[HSE06 hybrid DFT] Sr3CaGe2O8 (Amm2): mean distance from Sr to its 9 nearest neighbours = 2.633 Å
[DFT (PBEsol)] ScZrCoSi2 (C2/m), neutral Zr vacancy, 30-atom cell: density of states within about 0.4 eV of the Fermi level = 0.631 states/eV per atom
[HSE06 hybrid DFT] KGeF3, (100) film, about 14 Å thick (on the ordered crystal's own axes), with Na for the outermost K: electron affinity = 2.21 eV
[r2SCAN meta-GGA] Sc₂Ag₂C, slab model of the (112̄0) surface, ~10 Å thick, indexed on the ordered crystal's axes: density of states within about 0.2 eV of the Fermi level = 0.467 states/eV per atom
[r2SCAN meta-GGA] Cs₂GeF₂Br₃Cl (Fmm2): volume = 31.5 Å³/atom
[r²SCAN+SOC] CaTi₂Ir₃ (P4/mmm), neutral Ca-site vacancy, 54-atom supercell, referenced to the pure elements (remark: doubtful: it includes the strain energy of another functional's geometry): defect formation energy = 2.11 eV
[vdW-DF2] Co₄Ni (C2/m), (100) slab, slab thickness = 10.6 Å: work function = 4.49 eV
[r2SCAN meta-GGA] CeBr₃ (P6₃/m), (101̄0) slab, slab thickness = 13.8 Å: electron affinity = 5.21 eV
[vdW-DF] Zr₂N (I4₁/amd) (remark: doubtful: it includes the strain energy of another functional's geometry): energy of formation = -1.35 eV/atom
[MS-PBEl] L12 UAl₃ (remark: not the ground state; doubtful): mean Fermi velocity = 2.008 10⁵ m/s
[HSE06 hybrid DFT] MgScCu₂ (P6₃/mmc), (101̄0) slab, slab thickness = 11.4 Å: work function = 3.64 eV
[HSE06 hybrid DFT] MgMnSn4 (Fmmm): density of states within about 0.4 eV of the Fermi level = 0.418 states/eV per atom, largest spin moment on one atom = 4.108 μB
[DFT (PBEsol)] ordered Hf₀.₅Ti₀.₅Se₂ (Imma), neutral Se self-interstitial, 24 atoms per supercell (remark: doubtful: the moment doesn't fit the electron count, so bands are partly filled on this k-mesh): net spin moment of the cell = 1.444 μB, largest spin moment on one atom = 0.478 μB
[HISS] La2InBi5 (Cmmm), Ge substituting for In, 1 in 4: density of states within about 0.4 eV of the Fermi level = 0.450 states/eV per atom
[HSE06 hybrid DFT] Ni₂AgCuIn₈ (P422), (110) slab, slab thickness = 4.6 Å: calculated band gap = 0.00 eV
[rev-vdW-DF2] TaPt (Pmma), (001) surface, 5.0 Å film: density of states within about 0.2 eV of the Fermi level = 0.962 states/eV per atom
[HSE06 hybrid DFT] CuBiO₃ (P2₁/c), (001) slab, slab thickness = 16.7 Å: surface energy = 0.27 J/m2
[HSE12s] Y3Sc2, (001) film, about 8 Å thick ({11-21} on the underlying hexagonal axes), with La for the outermost Sc: density of states within about 0.2 eV of the Fermi level = 1.319 states/eV per atom
[r2SCAN meta-GGA] HfSi₂ (C2/c), Na incorporated on the Si sublattice (next to 4 Hf and 4 Si), substituted fraction x = 1/20: lattice constant a = 3.697 Å, lattice constant b = 14.52 Å, lattice constant c = 3.667 Å, mean distance from the doped site to its 8 nearest neighbours = 2.804 Å, change in volume per atom = 1.361 %
[AM05] FeCoPt (P6̄m2): calculated band gap = 0.00 eV
[DFT (PBEsol)] ScIn₂GaO₆ (R3): lattice constant a = 5.347 Å, lattice constant c = 14.17 Å, density = 6.250 g/cm³, mean distance to the nearest neighbour = 2.043 Å, mean distance from In to its 6 nearest neighbours = 2.190 Å
[r²SCAN+rVV10] Sc₃Ni₂Ga (P4/mmm): calculated band gap = 0.00 eV
[r²SCAN+SOC] In4GaN5 (Imm2), (100) surface, 6.9 Å film: electron affinity = 4.54 eV
[HSEsol] SrCaSi4 (P-3m1), (11-20) surface, 3.9 Å film (remark: doubtful: this k-mesh is coarse for a metal): ionization energy = 4.01 eV